Calculated properties

TASK run on interstitial H near the interface of Al2O3 on GaN(0001), 4.6 Å into the amorphous Al2O3 from interface 2, the N face, (000-1), of GaN against Al2O3, bonded to 1 O at charge +1, bonded to 1 Al at charge -1 (remark: one site in one model; one charge is only metastable; its depth differs with its charge; the same calculation in HSE06 missed its lab check) finished: transition level above valence band of GaN (+1/0) = 4.06 eV
TASK run on Ga dangling bond (backed by three N) with added O near the interface of SiO2 on the polar faces of GaN, 0.6 Å deep in GaN, interface 1, Ga-face (0001) GaN/SiO2 (remark: one site in one model; a metastable level in HSE06; a lower structure may be missing; the passivant also bonds to other atoms; the same calculation in HSE06 missed its lab check) finished: transition level above valence band of GaN (0/-1) = 0.38 eV